When the recoil ejection of SiF from the surface of Si(111), with one H on each top Si atom, then modified (added HF: 0.9 per nm²) (kick along the outward normal to the group SiF as a whole, which has 3 Si-Si bonds to the surface and whose Si lies 1.63 Å below the highest atom, 1.15 nm² cell at 0 K) is calculated with r2SCAN molecular dynamics (remark: not checked against measurements), the est. post-escape outward K.E. of SiF (recoil energy 9.024 eV) is 0.16 eV and the est. post-escape outward K.E. of SiF (recoil energy 9.52 eV) is 0.73 eV.